Computed values

PBEsol predicts that a neutral O interstitial in orthorhombic Pt$_{3}$Ni$_{5}$ (space group Cmmm, orthorhombic) (32-site supercell) (remark: doubtful) has a total spin magnetic moment of the cell of 17 μ_B. LDA gives Pt replacing Mn in trigonal Ba$_{3}$Mn$_{2}$WO$_{9}$ (space group P-3m1, trigonal) (substituted fraction x = 1/4) a total spin magnetic moment of the cell of 13 μ_B and a highest spin moment of any atom of 3.960 μ_B.